## TaNi [R-3m]
r2SCAN meta-GGA results
transport spin polarisation Pt (negative for minority spin): 19 %
lowest Drude plasma frequency in any crystal direction: 1.52 eV
free-carrier plasma frequency along the direction where it is highest: 1.99 eV
ρλ product: 24.4 10⁻¹⁶ Ω m²
best-axis ρλ product: 21.7 10⁻¹⁶ Ω m²
highest ρλ among the transport axes: 32.6 10⁻¹⁶ Ω m²